DFT results

ordered Mg1.5Zn0.5In in P4/mmm, (110) face, film thickness 8.9 Å; r2SCAN; average nearest-neighbor distance ⟨d_NN⟩ 2.958 Å; slab thickness d between the centres of the outermost atoms 7.213 Å; minimum atomic pair distance r_min 2.737 Å
copper germanide in Pm-3m, (311) face, film thickness 6.6 Å; r2SCAN; average nearest-neighbor distance ⟨d_NN⟩ 2.442 Å; slab thickness d between the centres of the outermost atoms 5.258 Å; minimum atomic pair distance r_min 2.400 Å
4H(a)-tantalum diselenide, isolated sheet, 2L; r²SCAN+D3(BJ); average nearest-neighbor distance ⟨d_NN⟩ 2.592 Å; distance between the outermost atomic planes 9.723 Å; mean spacing of neighbouring layers 6.400 Å
TiIr2In in P4/mmm, (110) surface, 6.3 Å film; r2SCAN; average nearest-neighbor distance ⟨d_NN⟩ 2.641 Å; slab thickness d between the centres of the outermost atoms 4.995 Å; minimum atomic pair distance r_min 2.539 Å
GaZn2Sc3 in P4/mmm, (110) face, film thickness 4.7 Å; r2SCAN; average nearest-neighbor distance ⟨d_NN⟩ 2.773 Å; slab thickness d between the centres of the outermost atoms 2.717 Å; minimum atomic pair distance r_min 2.737 Å
YZr2Zn in P4mm, (110) surface, 7.0 Å film; r2SCAN; average nearest-neighbor distance ⟨d_NN⟩ 2.904 Å; slab thickness d between the centres of the outermost atoms 5.078 Å; minimum atomic pair distance r_min 2.787 Å
TlGeSbBr6 in P312, (11-20) face, film thickness 14.3 Å; HSE06; average nearest-neighbor distance ⟨d_NN⟩ 2.677 Å; slab thickness d between the centres of the outermost atoms 13.79 Å; minimum atomic pair distance r_min 2.469 Å
GaIn2NSb2 in P3m1, (11-20) face, film thickness 4.1 Å; r2SCAN; average nearest-neighbor distance ⟨d_NN⟩ 2.352 Å; slab thickness d between the centres of the outermost atoms 3.376 Å; minimum atomic pair distance r_min 2.089 Å
Pt5Ni4 in C2/m, (001) surface, 22.7 Å film; r2SCAN; average nearest-neighbor distance ⟨d_NN⟩ 2.577 Å; slab thickness d between the centres of the outermost atoms 21.54 Å; minimum atomic pair distance r_min 2.404 Å
In5NP3As in Cm, (010) face, film thickness 6.1 Å; r2SCAN; average nearest-neighbor distance ⟨d_NN⟩ 2.383 Å; slab thickness d between the centres of the outermost atoms 4.916 Å; minimum atomic pair distance r_min 2.079 Å
indium(III) arsenide in P42/mnm, (001) face, film thickness 6.5 Å; HSE06; average nearest-neighbor distance ⟨d_NN⟩ 2.631 Å; slab thickness d between the centres of the outermost atoms 4.763 Å; minimum atomic pair distance r_min 2.624 Å
CoNi3 in R-3m, (11-20) surface, 6.1 Å film; PBEsol; average nearest-neighbor distance ⟨d_NN⟩ 2.357 Å; slab thickness d between the centres of the outermost atoms 4.710 Å; minimum atomic pair distance r_min 2.327 Å
Ni4PtCo2 in Imm2, (100) face, film thickness 3.8 Å; PBEsol; average nearest-neighbor distance ⟨d_NN⟩ 2.357 Å; slab thickness d between the centres of the outermost atoms 2.655 Å; minimum atomic pair distance r_min 2.231 Å
WMg3N3 in Cmcm, (001) face, film thickness 8.9 Å; r2SCAN; average nearest-neighbor distance ⟨d_NN⟩ 2.010 Å; slab thickness d between the centres of the outermost atoms 6.859 Å; minimum atomic pair distance r_min 1.859 Å
AlGa2CuSr in I-4m2, (100) face, film thickness 10.5 Å; r2SCAN; average nearest-neighbor distance ⟨d_NN⟩ 2.656 Å; slab thickness d between the centres of the outermost atoms 8.800 Å; minimum atomic pair distance r_min 2.434 Å
Ti4GeC2Bi in P-6m2, (11-20) face, film thickness 7.9 Å; r2SCAN; average nearest-neighbor distance ⟨d_NN⟩ 2.242 Å; slab thickness d between the centres of the outermost atoms 7.893 Å; minimum atomic pair distance r_min 2.006 Å
Ta3W4Cr in P4/mmm, (110) surface, 8.9 Å film; r2SCAN; average nearest-neighbor distance ⟨d_NN⟩ 2.653 Å; slab thickness d between the centres of the outermost atoms 6.783 Å; minimum atomic pair distance r_min 2.462 Å
cesium tin fluoride in Pnma, (010) face, film thickness 9.0 Å; PBEsol; average nearest-neighbor distance ⟨d_NN⟩ 2.232 Å; slab thickness d between the centres of the outermost atoms 7.323 Å; minimum atomic pair distance r_min 2.052 Å
Nb4GeSe8 in F-43m, (001) surface, 15.6 Å film; r2SCAN; average nearest-neighbor distance ⟨d_NN⟩ 2.495 Å; slab thickness d between the centres of the outermost atoms 13.56 Å; minimum atomic pair distance r_min 2.452 Å
MnAg3F7 in Cm, (010) face, film thickness 7.1 Å; PBEsol; average nearest-neighbor distance ⟨d_NN⟩ 1.955 Å; slab thickness d between the centres of the outermost atoms 6.985 Å; minimum atomic pair distance r_min 1.793 Å
Sn3IrLa3Ge2 in P-62m, (10-10) face, film thickness 6.6 Å; r2SCAN; average nearest-neighbor distance ⟨d_NN⟩ 2.890 Å; slab thickness d between the centres of the outermost atoms 5.132 Å; minimum atomic pair distance r_min 2.784 Å
Ga5PAs3Sb in Imm2, (010) surface, 8.1 Å film; r2SCAN; average nearest-neighbor distance ⟨d_NN⟩ 2.431 Å; slab thickness d between the centres of the outermost atoms 6.964 Å; minimum atomic pair distance r_min 2.325 Å
Al2GaBN4 in I-4, (100) face, film thickness 4.2 Å; r2SCAN; average nearest-neighbor distance ⟨d_NN⟩ 1.703 Å; slab thickness d between the centres of the outermost atoms 2.902 Å; minimum atomic pair distance r_min 1.462 Å
Al4Cu3 in R3m, (11-20) face, film thickness 5.5 Å; r2SCAN (remark: doubtful: the cells may differ in a second way, such as a distortion that only some of them made, so their differences needn't come from the stated change); average nearest-neighbor distance ⟨d_NN⟩ 2.472 Å; slab thickness d between the centres of the outermost atoms 4.234 Å; minimum atomic pair distance r_min 2.415 Å
BeZn3S2Se2 in R3m, (11-20) surface, 5.7 Å film; HSE06; average nearest-neighbor distance ⟨d_NN⟩ 2.241 Å; slab thickness d between the centres of the outermost atoms 4.376 Å; minimum atomic pair distance r_min 2.005 Å
CdSrBaAs2 in Cmc21, (100) face, film thickness 9.0 Å; HSE06; average nearest-neighbor distance ⟨d_NN⟩ 2.840 Å; slab thickness d between the centres of the outermost atoms 7.151 Å; minimum atomic pair distance r_min 2.621 Å
PtNb4 in C2/m, (100) face, film thickness 13.2 Å; r2SCAN; average nearest-neighbor distance ⟨d_NN⟩ 2.720 Å; slab thickness d between the centres of the outermost atoms 11.82 Å; minimum atomic pair distance r_min 2.645 Å
Al4CoRh5 in P4/mmm, (110) face, film thickness 8.3 Å; PBEsol; average nearest-neighbor distance ⟨d_NN⟩ 2.512 Å; slab thickness d between the centres of the outermost atoms 6.476 Å; minimum atomic pair distance r_min 2.466 Å
VW8 in I4/mmm, (100) surface, 4.7 Å film; r2SCAN; average nearest-neighbor distance ⟨d_NN⟩ 2.521 Å; slab thickness d between the centres of the outermost atoms 2.983 Å; minimum atomic pair distance r_min 2.333 Å
AlCoRuTi in F-43m, (110) face, film thickness 10.4 Å; r2SCAN; average nearest-neighbor distance ⟨d_NN⟩ 2.494 Å; slab thickness d between the centres of the outermost atoms 8.538 Å; minimum atomic pair distance r_min 2.390 Å
SnCa2Ba in Cmcm, (001) face, film thickness 13.5 Å; r2SCAN; average nearest-neighbor distance ⟨d_NN⟩ 3.377 Å; slab thickness d between the centres of the outermost atoms 12.53 Å; minimum atomic pair distance r_min 3.191 Å
NiCo2La6 in P-31m, (11-20) face, film thickness 10.3 Å; PBEsol; average nearest-neighbor distance ⟨d_NN⟩ 2.625 Å; slab thickness d between the centres of the outermost atoms 8.747 Å; minimum atomic pair distance r_min 2.450 Å